Calculated properties

Task: estimate the ωB97X-D3(BJ) result for gaseous Cu(acac)(py) (name: (acetylacetonato)(pyridine)copper).
Answer: shortest central atom–ligand distance d(Cu–O) 1.902 Å, maximum centre-to-ligand Cu–O distance 2.135 Å, distance between the copper and nitrogen atoms 1.943 Å, smallest ∠(N–Cu–O) 102 degrees, widest N–Cu–O angle 163 degrees and bond angle ∠(O–Cu–O) 95 degrees

Q: What does ωB97X-D3(BJ) give for gaseous Cu(dmae)2⁻ (singlet, rearranged, anion of: bis(2-dimethylaminoethoxo)copper)?
A: The shortest Cu–O distance is 1.857 Å and the shortest Cu–N distance is 2.878 Å.